With r2SCAN+D3(BJ), we obtain for SnPt3Te8 (P-3m1, No. 164) ((0001) in-plane biaxial strain of +2%) a near-Fermi-level density of states (DOS, window half-width ≈ 0.4 eV) of 0.358 states/eV per atom, an energy relative to the unstrained structure of 9.208 meV per atom and an average in-plane stress (σxx + σyy)/2 (tensile > 0) of 2.756 GPa.